Computed values

* BaO2 (Immm): r²SCAN theoretical band-gap energy 2.46 eV
* ZnTe (F-43m): PBEsol+U theoretical band-gap energy 1.30 eV; vs expt.: band gap 2.2 eV (cubic, 298 K)
* monoclinic barium strontium lead selenide Ba<sub>2</sub>SrPbSe<sub>4</sub> (P2/m, #10), biaxially strained by +1.5% in the (001) plane: HSE06 theoretical band-gap energy 2.86 eV
* CaAgGaAl2 (I4mm): HSE06 theoretical band-gap energy 0.00 eV
* orthorhombic PtSbTe (Pmn2<sub>1</sub>, #31): HSEsol theoretical band-gap energy 0.00 eV
* tetragonal Sc-In compound ScIn<sub>3</sub> (I4/mmm, #139): HSEsol theoretical band-gap energy 0.00 eV
* rhombohedral InBNP (R3m, #160): mBJ theoretical band-gap energy 1.01 eV
* MnZn3Te4 (P-42m), +0.8% biaxial strain in the (110) plane: revM11 theoretical band-gap energy 6.37 eV
* rhombohedral BaMgS<sub>2</sub>O<sub>8</sub> (R-3, #148), biaxially strained by +2.4% in the (10-10) plane: r²SCAN theoretical band-gap energy 6.78 eV
* monoclinic potassium gallium bromide KGaBr<sub>3</sub> (C2/m, #12), in the RbGaBr<sub>3</sub> lattice: DD-r²SCANH theoretical band-gap energy 5.82 eV
* HfMo3SSe5Te2 (Pm): LDA theoretical band-gap energy 0.00 eV
* SrCaAu2Ga2 (P-3m1): r²SCAN+D3(BJ)-ATM+SOC theoretical band-gap energy 0.00 eV
* orthorhombic SiO<sub>2</sub> (Ibam, #72), biaxially strained by -3.6% in the (010) plane: HSE06 theoretical band-gap energy 7.74 eV; vs expt.: unstrained SiO2 (phase not stated): band gap 9.0 eV (indirect)
* rhombohedral strontium silver lead chloride SrAg<sub>2</sub>PbCl<sub>6</sub> (R-3, #148): HISS theoretical band-gap energy 5.14 eV
* tetragonal W-Pd compound WPd<sub>3</sub> (I4/mmm, #139), +1% axial strain in the [110] direction: WC theoretical band-gap energy 0.00 eV
* Ag2ZnGeS3Te (Cm), on the lattice of Ag2ZnSnS3Te: MN15 theoretical band-gap energy 2.55 eV
* rhombohedral Y<sub>2</sub>AsTe (R-3m, #166): r²SCAN-L theoretical band-gap energy 0.00 eV
* triclinic Ag<sub>2</sub>ZnSiS<sub>2</sub>TeSe (P1, #1): revM11 theoretical band-gap energy 6.17 eV
* monoclinic ordered Al<sub>0.25</sub>In<sub>0.75</sub>P<sub>0.25</sub>As<sub>0.25</sub>Sb<sub>0.5</sub> (Cm, #8): HSE06 theoretical band-gap energy 0.61 eV
* rhombohedral strontium tin selenide Sr<sub>4</sub>SnSe<sub>5</sub> (R-3m, #166): HSE06 theoretical band-gap energy 2.11 eV
* WCr2 (Fd-3m): HSE06 theoretical band-gap energy 0.00 eV
* triclinic CsZnInBr<sub>5</sub>Cl (P1, #1): B1WC theoretical band-gap energy 3.99 eV
* tetragonal CaHN (I4mm, #107), in the SrHN lattice: HSE06 theoretical band-gap energy 2.63 eV
* GeSiC2 (P-6m2): HSE06+D3(BJ) theoretical band-gap energy 2.29 eV
* Cd3N2 (P-3m1), on the lattice of Ca3N2: r²SCAN+D3(BJ) theoretical band-gap energy 0.00 eV
* Ti2SnS2Se4 (P3m1): r²SCAN+D3(BJ)-ATM theoretical band-gap energy 0.00 eV
* tetragonal calcium zinc silicide CaZnSi (I4<sub>1</sub>md, #109): HSE06 theoretical band-gap energy 0.00 eV
* AlB2-type NbB2 (P6/mmm), +1.6% biaxial strain in the (10-10) plane: r²SCAN theoretical band-gap energy 0.00 eV; vs expt.: unstrained NbB2 (AlB2 type, P6/mmm): band gap 0 eV (a metal, no gap)
* orthorhombic lanthanum silver silicide LaAg<sub>3</sub>Si<sub>2</sub> (Cmmm, #65), in the LaAg<sub>3</sub>Al<sub>2</sub> lattice: r²SCAN theoretical band-gap energy 0.00 eV
* B6SbP5 (P31m): r²SCAN theoretical band-gap energy 1.23 eV
* B11 TiAu, +1.6% axial strain in the [001] direction: HSE06 theoretical band-gap energy 0.00 eV
* RbKZnO2 (I4mm): AK13 theoretical band-gap energy 3.85 eV